Within GGA-PBEsol, a substitutional nickel impurity at the vanadium site (Ni(V)) (site 1 of 2) in vanadium chromium gallium oxide (V2CrGaO6) (space group R3, #146) (sublattice concentration 1/8) is found to have a substitution energy E_sub of 2.86 eV.
The (100) surface of HfFeGe (space group I4/mmm) (5.6 Å film) was studied in PBEsol+DMFT, where its calculated band gap equals 0.00 eV.
The (11-20) surface plane of lutetium platinum phosphide (LuPtP) (space group P-6m2, #187) (film 10.1 angstroms in thickness) was studied in HSE12s+SOC (remark: doubtful: it includes the strain energy of another functional's geometry), where its E_surf equals 1.57 J m-2.
Within LDA, a substitutional tin impurity at the bismuth site (Sn(Bi)) in lithium magnesium bismuth arsenide (Li2Mg2BiAs) (space group P-4m2, #115) (dopant: Sn, 12.5%) is found to have a calculated largest Eg near the Fermi energy of 0.382 eV and a calculated gap between the highest occupied and lowest unoccupied levels of 0.000 eV.
Within r²SCAN, a neutral rhodium antisite on the zinc site (Rh(Zn)) in RhPt2Zn4 intermetallic (space group I4/mmm, #139) (28 atoms per supercell) is found to have a mean density of states in a window of roughly ±0.4 eV centred on EF of 0.348 states/eV per atom.
A substitutional antimony impurity at the lead site (Sb(Pb)) (next to 1 S and 5 Se) in Pb2SeS (space group P4/nmm, #129) (sublattice concentration 1/16) was studied in MACE-MPA-0 (machine-learned potential), where its substitution energy E_sub equals 0.98 eV.
The (101) surface plane of Rb4SSe (space group P4/mmm, #123) (film 9.0 angstroms in thickness) was studied in MS0, where its CBM depth below vacuum equals 0.85 eV.
Within HSEsol+SOC, the (11-20) surface plane of tantalum tungsten molybdenum nitride (TaW2MoN4) (space group P-6m2, #187) (film 7.1 angstroms in thickness) is found to have a calculated band gap of 0.00 eV.